Computed values

HSE06 hybrid DFT gives a Ba₂CoN₂(001) slab (space group I4/mmm) (12.7 Å thick film) (remark: doubtful) a calculated Eg of 0.89 eV.
DFT (PBEsol) predicts that Ni_Cu (site 1 of 2) in Zr₂PtPdCu₂In₂ (space group P-4m2) (1 out of 8) has an electronic DOS in a window of about ±0.4 eV centered on the Fermi energy of 0.452 states/eV per atom.
PET-OMat-S (machine-learned potential) gives Y2Zn2Al (space group P4/mbm) an average volume per atom of 21.8 Å^3/atom.
DFT (PBEsol) predicts that Rb₂TiCl₄Br₂ (space group I4/mmm) has an average volume per atom of 28.6 Å^3/atom.